Task: estimate the r²SCAN result for the Ta_{Cu} defect in ilmenite-type CuVO3 (R-3) (1 in 8).
Answer: energy of substitution -4.54 eV

Task: estimate the PET-OMat-S (machine-learned potential) result for the Si_{In} defect in Pd2InGa (P4/mmm) (1 in 8).
Answer: energy of substitution 0.74 eV

Task: estimate the DFT-LDA result for the Ge_{O} defect in rutile VO2 (P42/mnm) (1 in 16) (remark: doubtful: it includes the strain energy of another functional's geometry).
Answer: energy of substitution 5.81 eV

Task: estimate the vdW-DF-C09 result for the Cd_{Ca} defect in SrCaSi4 (P-3m1) (1 in 4) (remark: doubtful).
Answer: energy of substitution 2.46 eV

Q: What does SevenNet-0 (machine-learned potential) give for the Cu_{Al} defect (next to 6 Al and 8 Ru) in Ru2Al3 (I4/mmm) (1 in 15)?
A: The energy of substitution is 2.09 eV.

Q: What does r²SCAN give for the N_{B} defect in CaB12Sn (Fm-3m) (1 in 48)?
A: The energy of substitution is 1.88 eV.

Task: estimate the DFT-LDA result for the Pb_{In} defect (next to 3 As and 1 Sb) in In2Al6AsSb7 (P3m1) (1 in 6) (remark: doubtful: it includes the strain energy of another functional's geometry).
Answer: energy of substitution 1.00 eV

Q: What does r2SCAN+rVV10 give for Sb substituting for Te (site 1 of 3) in NbW3S5Te3 (P3m1) (1 in 12) (remark: doubtful: the cells may differ in a second way, such as a distortion that only some of them made, so their differences needn't come from the stated change)?
A: The energy of substitution is 1.11 eV.

Task: estimate the HSE result for the Cu_{Rh} defect (site 2 of 3) in La2ScRh4Si3 (C222) (1 in 12) (remark: doubtful: it includes the strain energy of another functional's geometry).
Answer: energy of substitution 2.26 eV

Task: estimate the r2SCAN+SOC result for S substituting for Sb (site 3 of 3) in In6AsSb5 (P-1) (1 in 10) (remark: doubtful: it includes the strain energy of another functional's geometry).
Answer: energy of substitution -1.08 eV

Q: What does GGA-PBEsol give for the Mo_{Ge} defect in chalcopyrite MgGeP2 (1 in 10)?
A: The energy of substitution is 1.25 eV.

Task: estimate the HSE result for Bi substituting for Ti (6-fold site) in Ti3AlN2 (P63/mmc) (1 in 24).
Answer: energy of substitution 10.82 eV

Q: What does HSE give for the Li_{Ag} defect in LaRhAgGa2 (Cmme) (1 in 6) (remark: doubtful: it includes the strain energy of another functional's geometry)?
A: The energy of substitution is 0.06 eV.

Task: estimate the MACE-MPA-0 (machine-learned potential) result for the Pb_{In} defect (site 1 of 2) in In3AlP4 (I-42m) (1 in 12).
Answer: energy of substitution 1.38 eV

Q: What does SevenNet-l3i5 (machine-learned potential) give for the Cl_{S} defect in Ag2CuSbS4 (I-42m) (1 in 16)?
A: The energy of substitution is -0.73 eV.

Task: estimate the DFT-LDA result for Ir substituting for Si in orthorhombic SiS2 (Ibam) (1 in 16) (remark: doubtful: it includes the strain energy of another functional's geometry).
Answer: energy of substitution 3.47 eV

Task: estimate the GGA-PBEsol result for the As_{Se} defect in YAgSSe (P21) (1 in 8).
Answer: energy of substitution 2.12 eV

Task: estimate the r2SCAN+D3(BJ) result for the As_{Te} defect (site 2 of 2) in Pt2S2SeTe (P3m1) (1 in 6).
Answer: energy of substitution -0.12 eV

Q: What does DFT-LDA give for the Ga_{Si} defect in chalcopyrite CdSiSb2 (1 in 8) (remark: doubtful: it includes the strain energy of another functional's geometry)?
A: The energy of substitution is -0.37 eV.

Task: estimate the optB88-vdW result for the Ge_{Cu} defect in CuAu-ordered CuInS2 (1 in 8) (remark: doubtful: it includes the strain energy of another functional's geometry).
Answer: energy of substitution 1.81 eV

Q: What does PET-OMat-S (machine-learned potential) give for the Ti_{In} defect in In2GeSiO7 (Cm) (1 in 6)?
A: The energy of substitution is -3.42 eV.

Task: estimate the HSE result for the Cd_{Ga} defect (12-fold site) in LaCu4Ga6 (P-6m2) (1 in 18).
Answer: energy of substitution 0.29 eV

Q: What does r²SCAN give for the Pd_{Ir} defect in RuIr2Si2 (P-3m1) (1 in 12)?
A: The energy of substitution is -0.03 eV.

Q: What does GGA-PBEsol give for S substituting for P in Ni8In2P (P4/mmm) (1 in 4)?
A: The energy of substitution is 0.72 eV.

Task: estimate the GGA-PBEsol result for the As_{Si} defect (next to 6 Co, 1 Fe and 6 Si) in FeCo3Si4 (R3) (1 in 16).
Answer: energy of substitution 1.34 eV

Task: estimate the HSE result for the Si_{Ge} defect in LaCu3Ge2 (P63/mmc) (1 in 12).
Answer: energy of substitution 0.07 eV

Q: What does GGA-PBEsol give for the Y_{Lu} defect in Ba2LuWO6 (Fm-3m) (1 in 4)?
A: The energy of substitution is 0.05 eV.

Task: estimate the GAM result for the As_{Si} defect (site 7 of 7) in Si (P2221) (1 in 36) (remark: doubtful: it includes the strain energy of another functional's geometry).
Answer: energy of substitution 0.88 eV

Q: What does HSE give for Ga substituting for Cd (site 4 of 6) in Cd6STe5 (P3m1) (1 in 18) (remark: doubtful: it includes the strain energy of another functional's geometry)?
A: The energy of substitution is 1.32 eV.

Q: What does r2SCAN+rVV10 give for Cd substituting for Ga (site 3 of 4) in CaNi4Ga8 (C2/m) (1 in 16)?
A: The energy of substitution is 0.78 eV.

Task: estimate the r²SCAN result for the Fe_{Li} defect (3-fold site) in Li2O (Pnma) (1 in 16).
Answer: energy of substitution 4.35 eV

Task: estimate the BLYP result for Al substituting for Ge in K4Au7Ge2 (R-3m) (1 in 4) (remark: doubtful: it includes the strain energy of another functional's geometry).
Answer: energy of substitution -0.95 eV